We ran r²SCAN on WCrB2(110) (No. 109) (4.3 Å film) and found that its N(E) within ~0.4 eV of EF is 0.523 states/eV per atom.

When ordered ZrTe0.5Se0.5 (No. 26) is calculated with r²SCAN, the isotropic aggregate VS is 2.631 km/s and the elastic Debye temperature θD is 307.1 K.

When Sr at the La position in LaNi2O4 (No. 15) (1 in 4) is calculated with r2SCAN+rVV10 (remark: doubtful: it includes the strain energy of another functional's geometry), the ΔE_sub is 2.63 eV.

We ran LAK on CdHg3SSe3 (No. 38) (remark: doubtful: it includes the strain energy of another functional's geometry) and found that its ΔHf is -0.25 eV atom⁻¹.

We ran PBEsol on a neutral B self-interstitial in PuOsB4 (No. 65) (24-atom cell) (remark: not the ground state) and found that its maximum change in position of a host atom is 0.666 angstrom.

We ran PBEsol on Sr2Cu3Ga4Ge (No. 115) and found that its ΔHf is -0.34 eV atom⁻¹.

We ran PBEsol on ordered In0.5Ga0.5As (No. 115) and found that its volume is 25.4 Å3/atom.

We ran rVV10 on Te4As3PS2 (Cm) and found that its bulk elastic modulus is 24 GPa.

When Ti6Bi2N(0001) (No. 164) (14.4 Å film) is calculated with r²SCAN, the N(E) within ~0.2 eV of EF is 1.114 states/eV per atom.

We ran r²SCAN on La2Zr2O5Te2 (I4/mmm) and found that its volume is 21.2 Å3/atom.

We ran LDA on In2ZrTe3(010) (No. 12) (12.8 Å film) and found that its surface energy per unit area is 0.67 J m-2.

We ran PBEsol on a (110) surface slab of SrCaAuAg (about 8 Å thick, with Zn for the outermost Ag) and found that its mean NN distance is 3.095 angstrom, its thickness d from the bottommost to the topmost atom is 5.542 angstrom and its nearest-neighbour distance from a substitution site to the rest of the slab is 3.081 angstrom.

When Pt substituting for V in L10 VIr (P4/mmm) (1 in 16) is calculated with r²SCAN, the N(E) within ~0.4 eV of EF is 0.918 states/eV per atom, the DOS spin polarization near EF is 0.45 %, the net spin magnetic moment per cell is 3.108 μB and the highest spin magnetic moment among all atomic sites is 1.106 μB.

When Hf3Ru2Ir(101) (No. 123) (9.2 Å film) is calculated with r²SCAN, the N(E) within ~0.2 eV of EF is 0.522 states/eV per atom.

When FrCdP (P4/nmm) is calculated with mBEEF, the me* is 0.14 m_e.

We ran HSE06 on the (10-10) surface of Hf6AgSb2 (P-62m) (13.3 Å film) and found that its computed E_gap is 0.00 eV.

When a neutral Ra vacancy defect in NaRaIrH6 (No. 216) (36-atom cell) is calculated with TASK, the net spin magnetic moment per cell is 2 μB and the highest spin magnetic moment among all atomic sites is 0.421 μB.

When HfSi2 (P6222) is calculated with PET-OMAD-S (machine-learned potential), the ΔHf is -0.59 eV atom⁻¹.

When Ta4VMo (No. 123) is calculated with PET-MAD-S 1.6 (machine-learned potential), the second-order elastic constant C44 is 63.40 GPa, the ν_VRH is 0.321, the polycrystalline longitudinal elastic wave velocity vl is 4.167 km/s, the isotropic aggregate VS is 2.140 km/s and the elastic Debye temperature θD is 277.5 K.

We ran r²SCAN on CoCrP2 (No. 11) and found that its N(E) within ~0.2 eV of EF is 0.572 states/eV per atom.

We ran MACE-MPA-0 (machine-learned potential) on MgCd2Se2Te (No. 36) and found that its ΔHf is -0.78 eV atom⁻¹.

We ran HSE12s on MgNi2In4(10-11) (No. 166) (3.7 Å film) (remark: doubtful) and found that its N(E) within ~0.2 eV of EF is 0.471 states/eV per atom.

When a neutral Ti vacancy defect in O3-NaTiS2 (No. 166) (28-atom cell, from the pure elements) is calculated with HSE06 (remark: doubtful: it includes the strain energy of another functional's geometry), the defect formation enthalpy ΔHf is 2.36 eV.

We ran WC on neutral S on the Ag site in Na2AgAsS4 (No. 82) (32-atom cell) and found that its net spin magnetic moment per cell is 1 μB and its highest spin magnetic moment among all atomic sites is 0.244 μB.